DFT results

a regular Si-Si bond near the interface of nitrided SiO2 on Si(001), 1.2 Å into the Si from interface 1, total charge 0, reaction: Si-Si + HF → Si-F + H-Si by r²SCAN (remark: one path at one site in one model; not checked against measurements) -> forward reaction barrier 1.50 eV, barrier height for the reverse reaction 1.76 eV, energy change of the reaction (products minus reactants) -0.27 eV